Calculated properties

Calculations on neutral O at an interstitial site in tetragonal ordered Mg0.5Zn0.5Sc in P4/mmm, tetragonal (32-site supercell) with GAM yield a density of states within about 0.4 eV of the Fermi level of 0.862 states/eV per atom. Calculations on Mo6PtAg in Pm-3 with r2SCAN yield a density of states within about 0.4 eV of the Fermi level of 0.892 states/eV per atom.